Computed values

- TiMn₃Ca₃SrO₁₂ in Amm2: r²SCAN+U ρ_calc 4.72 g/cm3